DFT results

ZrV2Nb2N5 (space group Imm2) was studied in DFT (PBEsol), where its formation energy equals -1.27 eV per atom.

Within DFT (PBE), K6TaNbSe16 (space group C2) is found to have a formation energy of -0.71 eV per atom.

Zr3SnS8 (space group Imm2) was studied in optB86b-vdW (remark: doubtful: it includes the strain energy of another functional's geometry), where its formation energy equals -1.21 eV per atom.

Within DFT (PBE), KAgBr2 (space group P-3m1) is found to have a formation energy of -1.07 eV per atom.

Within DFT (LDA), CdCoS2 (space group R3m) (remark: doubtful) is found to have a formation energy of -0.39 eV per atom.

W3Pd2Si4 (space group C2/m) was studied in DFT (r2SCAN), where its formation energy equals 0.05 eV per atom.

Within DFT (PBEsol), CuSi3 (space group P-6m2) is found to have a formation energy of 0.27 eV per atom.

LiNi2InF8 (space group I422) was studied in DFT (PBE), where its formation energy equals -2.09 eV per atom.

Within SCAN, Ca2TiSnO6 (space group P4/mmm) (remark: doubtful: it includes the strain energy of another functional's geometry) is found to have a formation energy of -2.91 eV per atom.

BaCaHf2O6 (space group Pmm2) was studied in MACE-MPA-0 (machine-learned potential), where its formation energy equals -3.48 eV per atom.

Within DFT (r2SCAN), LaYAl2O6 (space group I-42m) (remark: doubtful: it includes the strain energy of another functional's geometry) is found to have a formation energy of -3.66 eV per atom.

Li2AuAs (space group Fm-3m) was studied in SevenNet-0 (machine-learned potential), where its formation energy equals -0.45 eV per atom.

Within DFT (PBEsol), GeBi2Se2Te2 (space group Imm2) is found to have a formation energy of -0.13 eV per atom.

ThAl (space group Cmcm) was studied in DFT (PBEsol), where its formation energy equals -0.28 eV per atom.

InGa2PAs2 (space group P3m1) was studied in SevenNet-l3i5 (machine-learned potential), where its formation energy equals -0.29 eV per atom.

PtCo3Ge2Si2 (space group Pm) was studied in TPSS (remark: doubtful: it includes the strain energy of another functional's geometry), where its formation energy equals -0.42 eV per atom.